{"formula": "barium bismuth indium sulfide Ba₂BiInS₅", "sg": "#62", "case": "(100) surface plane", "xc": "r²SCAN+rVV10", "surface energy [J/m²]": 0.45}
{"formula": "yttrium lead oxide Y₂Pb₃O₂", "sg": "#139", "case": "(109) surface plane", "xc": "r²SCAN", "surface energy [J/m²]": 0.71}
{"formula": "Li-Au compound LiAu₇", "sg": "#139", "case": "(114) surface plane", "xc": "r²SCAN", "surface energy [J/m²]": 0.88}
{"formula": "SrAs", "sg": "Immm", "case": "(110) surface", "xc": "r²SCAN", "surface energy [J/m²]": 0.51}
{"formula": "GaAlSe3", "sg": "P31c", "case": "(0001) surface", "xc": "r²SCAN+rVV10", "remark": "may be polar", "surface energy [J/m²]": 0.20}
{"formula": "NiRuP6", "sg": "C2/m", "case": "(11-1) surface, no spin", "xc": "r²SCAN", "surface energy [J/m²]": 1.34}
{"formula": "Sn₃Sb₂SeI₄(01-12) surface", "sg": "#160", "xc": "r²SCAN+rVV10", "surface energy [J/m²]": 0.32}
{"formula": "magnesium zinc oxide Mg₄Zn₃O₇", "sg": "#139", "case": "(001) surface plane", "xc": "r²SCAN", "surface energy [J/m²]": 0.97}
{"formula": "NaLiMgSnSe₄(101) surface", "sg": "#4", "xc": "r²SCAN+rVV10", "surface energy [J/m²]": 0.37}
{"formula": "bismuth magnesium tantalum oxide BiMg₂TaO₆", "sg": "#146", "case": "(01-12) surface plane", "xc": "r²SCAN", "surface energy [J/m²]": 0.98}
{"formula": "Ta-V-Ni compound Ta₃VNi₂", "sg": "#42", "case": "(100) surface plane", "xc": "r²SCAN", "surface energy [J/m²]": 2.83}
{"formula": "BiW2Se3SBr2Cl", "sg": "C2", "case": "(023) surface", "xc": "r²SCAN", "remark": "may be polar", "surface energy [J/m²]": 0.39}
{"formula": "lanthanum niobium oxide LaNbO₄", "sg": "#13", "case": "(11-1) surface plane", "xc": "r²SCAN+rVV10", "surface energy [J/m²]": 0.91}
{"formula": "Li10Zn8N9", "sg": "P31m", "case": "(0001) surface", "xc": "r²SCAN", "surface energy [J/m²]": 0.77}
{"formula": "NiGa₁₆TiSn₆O₄₀(021) surface", "sg": "#1", "case": "without spin polarization", "xc": "r²SCAN", "remark": "may be polar", "surface energy [J/m²]": 1.11}
{"formula": "Mg-Zr-Cu compound MgZr₂Cu₂", "sg": "#127", "case": "(110) surface plane", "xc": "r²SCAN", "surface energy [J/m²]": 1.71}
{"formula": "MgZnSi2N4", "sg": "Pc", "case": "(110) surface", "xc": "r²SCAN", "surface energy [J/m²]": 2.15}
{"formula": "NbMnCo", "sg": "Imma", "case": "(301) surface", "xc": "r²SCAN", "surface energy [J/m²]": 2.76}
{"formula": "Cs2NaBiBr6", "sg": "Fm-3m", "case": "(110) surface, another cut", "xc": "r²SCAN+rVV10", "remark": "may be polar", "surface energy [J/m²]": 0.62}
{"formula": "Cr₂VBO₆(011) surface", "sg": "#14", "xc": "r²SCAN", "surface energy [J/m²]": 1.69}
{"formula": "Zr-Al compound Zr₃Al", "sg": "#221", "case": "(211) surface plane", "xc": "r²SCAN", "surface energy [J/m²]": 1.94}
{"formula": "La₂(CN₂)₃(100) surface", "sg": "#12", "xc": "r²SCAN", "surface energy [J/m²]": 0.43}
{"formula": "sodium zinc aluminum telluride NaZn₂AlTe₄", "sg": "#82", "case": "(110) surface plane", "xc": "r²SCAN", "surface energy [J/m²]": 0.30}
{"formula": "CuBe3", "sg": "P-4m2", "case": "(201) surface", "xc": "r²SCAN", "surface energy [J/m²]": 2.48}
{"formula": "CaPtSiO₅(100) surface", "sg": "#15", "xc": "r²SCAN", "surface energy [J/m²]": 1.09}
{"formula": "iron cobalt nitride Fe₇CoN₂", "sg": "#225", "case": "(210) surface plane", "xc": "r²SCAN", "surface energy [J/m²]": 1.96}
{"formula": "Ti-Ni-Rh compound TiNiRh₂", "sg": "#131", "case": "(112) surface plane, without spin polarization", "xc": "r²SCAN", "surface energy [J/m²]": 2.39}
{"formula": "tin arsenide Sn₅As₆", "sg": "#164", "case": "(01-14) surface plane", "xc": "r²SCAN", "surface energy [J/m²]": 0.34}
{"formula": "Na₇Mg₈CdOF₂₃(10-1) surface", "sg": "#6", "xc": "r²SCAN+rVV10", "surface energy [J/m²]": 0.81}
{"formula": "thorium nickel silicide ThNi₂Si₂", "sg": "#139", "case": "(102) surface plane, without spin polarization", "xc": "r²SCAN", "surface energy [J/m²]": 1.70}
{"formula": "B14As3P11", "sg": "C2", "case": "(001) surface", "xc": "r²SCAN+rVV10", "surface energy [J/m²]": 2.30}
{"formula": "YSc₂Ge₆SbTe₁₂(11-1) surface", "sg": "#12", "xc": "r²SCAN", "surface energy [J/m²]": 0.29}